DFT results

## Fe [Fm-3m], spins alternating (001) planes
DFT-PBEsol results
remark: doubtful
magnetic moment: 0.0 μB/atom
lab value: Fe (bcc, Im-3m): saturation moment per atom = 2.219 μB (extrapolated to 0 K)

## MoVS₄ [P6̄m2], biaxially strained by +3% in the (0001) plane
PBE+D3(BJ) results
magnetic moment: 0.1 μB/atom